DFT results

TaGe2 [P4/nmm] / PET-OMAD-S (machine-learned potential) / total energy with respect to the P6222 structure 94.68 meV per atom